DFT results

* Ra2GeF8 (space group C2/m): r2SCAN shifted to the HSE06 gap direct absorption onset at α = 1 μm⁻¹ 8.26 eV, calculated absorption threshold measured from the band-gap energy 0.27 eV, direct absorption onset at α = 10 μm⁻¹ 9.28 eV, direct-transition absorption coefficient α(589 nm) 0.00 per μm, maximum theoretical PV efficiency for a 0.5-micrometer-thick absorber (direct absorption only) 0.0 %
* NaPtRhO<sub>4</sub> (space group Imma): r2SCAN shifted to the HSE06 gap direct absorption onset at α = 1 μm⁻¹ 2.93 eV, calculated absorption threshold measured from the band-gap energy 0.09 eV, direct absorption onset at α = 10 μm⁻¹ 3.18 eV, direct-transition absorption coefficient α(589 nm) 0.00 per μm, maximum theoretical PV efficiency for a 0.5-micrometer-thick absorber (direct absorption only) 5.4 %
* C5H5BF4KNO (space group Pbcm): r2SCAN+rVV10 shifted to the HSE06 gap direct absorption onset at α = 1 μm⁻¹ 5.04 eV, calculated absorption threshold measured from the band-gap energy 0.06 eV, direct absorption onset at α = 10 μm⁻¹ 5.12 eV, direct-transition absorption coefficient α(589 nm) 0.00 per μm, maximum theoretical PV efficiency for a 0.5-micrometer-thick absorber (direct absorption only) 0.0 %
* Rb<sub>2</sub>TmYSe<sub>4</sub> (space group P2/m): r2SCAN+rVV10 shifted to the HSE06 gap (remark: 4f levels left out) direct absorption onset at α = 1 μm⁻¹ 3.56 eV, calculated absorption threshold measured from the band-gap energy 0.81 eV, direct absorption onset at α = 10 μm⁻¹ 3.63 eV, direct-transition absorption coefficient α(589 nm) 0.00 per μm, maximum theoretical PV efficiency for a 0.5-micrometer-thick absorber (direct absorption only) 0.9 %